## LaC2/InAlAs2(001) metal-semiconductor junction
r²SCAN results
interfacial energy: -0.52 J m⁻²

## Ru(0001) bonded to HfO2(111) (baddeleyite structure)
r²SCAN+rVV10 results
equilibrium interface separation d_eq: 1.75 angstrom

## Pnma TiSi(001) on P63/mmc MoS2(0001)
r²SCAN+rVV10 with HSE06 band edges results
remark: this method failed a lab check: a barrier's change between two metals on one substrate
electron barrier height: 0.41 eV
hole barrier height: 1.04 eV

## VPt2/3C-SiC(110) metal-semiconductor junction
r²SCAN results
interfacial energy: 1.10 J m⁻²

## Nb/ZnS(110) metal-semiconductor junction
r²SCAN with HSE06 band edges results
remark: this method failed a lab check: a barrier's change between two contacts on one III–V crystal; this method failed a lab check: a barrier's change between two nitrides or other such compounds on Si or Ge
electron barrier height: 1.11 eV
hole barrier height: 2.25 eV

## AuSb2/BAs(110) metal-semiconductor junction
r²SCAN results
interfacial energy: 1.13 J m⁻²

## In0.125Al0.875P/Al0.5Ga0.5As heterojunction, pseudomorphic on In0.3125Al0.6875P(001)
HSE06 + spin-orbit coupling results
conduction band offset (Al0.5Ga0.5As relative to In0.125Al0.875P): 0.484 eV
valence band offset (In0.125Al0.875P relative to Al0.5Ga0.5As): -0.681 eV
computed E_g(In0.125Al0.875P): 2.059 eV
computed E_g(Al0.5Ga0.5As): 1.863 eV

## Cr2AlC(0001)/Y2BiO2(001) interface
r²SCAN+rVV10 results
interfacial work of separation: 2.90 J m⁻²
shortest nearest-neighbour distance across the interface: 2.53 angstrom
contact potential difference Φ(Cr2AlC) − Φ(Y2BiO2): -0.20 eV